DFT results

With r2SCAN, we obtain for Cd3Be2STe4 [Cm] (+3% shear strain between [010] and [100]) an E_strained − E_unstrained of 1.277 meV atom⁻¹ and a stress in shear of 0.494 GPa.